Calculated properties

aqueous cleavage of the Si-H bond of Si(CH3)3-H (a cluster model of hydrogen-rich SiC or SiCO) by water, microsolvated by 3 additional waters, in pure water, direct adduct-free channel by LC-ωPBE-D3(BJ)/SMD//B3LYP-D4 (remark: this method missed its lab check; the change with temperature is unreliable) -> log10 of the Eyring rate per bond in s⁻¹ (80 °C, in pure water) -12.2, log10 of the Eyring rate per bond in s⁻¹ (160 °C, in pure water) -8.7
HfZrO₄ (space group Pc, No. 7), pair made of Ta substituting for Hf and C substituting for O, polar orthorhombic phase, Hf and Zr in alternate (001) planes, charge -3, on the O site with 2 Hf at 2.13 to 2.25 Å and 2 Zr at 2.13 to 2.26 Å, atom: O with 1 Hf at 2.05 Å, 1 Ta at 2.13 Å, 2 Zr at 2.18 to 2.44 Å and 3 O at 2.46 to 2.56 Å, 2.1 Å from the defect by r2SCAN -> Bader charge of O (ground state) -1.33 e, change in the Bader charge of O (from the perfect crystal) -0.01 e